Relaxed structures from a DFT study of the gas-phase ligand exchange ReCl5 + SiH2I2 → ReCl4I + SiH2ClI

They can include metastable forms and fragments. Learned potentials proposed many of the starting structures.

The products' complex (5 Cl, 2 H, 2 I, 1 Re and 1 Si atoms, triplet), relaxed in ωB97X-D3(BJ):
11
pbc="F F F"
Re 1.666 0.4 1.525
Cl -1.212 1.392 -1.481
Cl 3.465 -0.625 2.287
Cl 2.038 -0.519 -0.55
Cl 1.664 2.411 0.628
Cl 1.319 1.32 3.596
I -0.534 -0.799 1.672
Si -1.797 -0.501 -1.972
H -0.692 -1.437 -1.705
H -2.224 -0.507 -3.384
I -3.693 -1.135 -0.615

The reactants' complex (5 Cl, 2 H, 2 I, 1 Re and 1 Si atoms, triplet), relaxed in ωB97X-D3(BJ):
11
pbc="F F F"
Re 1.349 1.185 -0.264
Cl 2.499 1.931 1.579
Cl 2.824 -0.49 -0.514
Cl 0.072 0.231 -1.964
Cl 2.181 2.723 -1.585
Cl -0.52 2.192 0.487
I -3.213 -2.787 1.576
Si -1.735 -1.49 0.187
H -1.266 -2.323 -0.929
H -2.379 -0.222 -0.182
I 0.188 -0.949 1.608

The reactants' complex (5 Cl, 2 H, 2 I, 1 Re and 1 Si atoms, triplet), relaxed in ωB97X-V:
11
pbc="F F F"
Re 1.365 1.201 -0.268
Cl 2.517 1.932 1.587
Cl 2.829 -0.491 -0.524
Cl 0.089 0.278 -1.991
Cl 2.236 2.734 -1.578
Cl -0.493 2.254 0.464
I -3.241 -2.855 1.587
Si -1.769 -1.524 0.204
H -1.277 -2.343 -0.916
H -2.432 -0.265 -0.174
I 0.176 -0.92 1.61
